* B2 CoGa, +1% strain applied along the [001] axis: WC calculated E_gap 0.00 eV
* Sr2GeO4 in I4/mmm, no. 139, +2% equibiaxial strain in (001), other strain components zero: DFT-HSE06 calculated E_gap 4.26 eV
* ZnAl4As4S in R3m, +0.8% biaxial strain in the (0001) plane: HLE17 calculated E_gap 2.09 eV
* SrCa2LaRu in P4/mmm, no. 123: DFT-HSE06 calculated E_gap 0.00 eV
* Hf2MoSb in P4/mmm, no. 123: LDA (VWN) calculated E_gap 0.00 eV
* AgScTe2 in P-4m2, no. 115: DFT-HSE06 calculated E_gap 2.16 eV
* Hf2ZrGa3Al6 in Fmmm, no. 69, (001) biaxial strain, ε = +1.6%: MS-B86bl calculated E_gap 0.00 eV
* BaPt3 in R-3m, no. 166, -3% strain applied along the [11-20] axis: DFT-r2SCAN calculated E_gap 0.00 eV